When Zr3Ti3Ge2Si in P-62m is calculated with r2SCAN, the partial DOS of Zr 4d states at E_F per eV and Zr atom is 0.63, the partial DOS of Ti 3d states at E_F per eV and Ti atom is 0.80, the partial DOS of Ge 4s states at E_F per eV and Ge atom is 0.005, the partial DOS of Ge 4p states at E_F per eV and Ge atom is 0.12 and the partial DOS of Si 3p states at E_F per eV and Si atom is 0.034.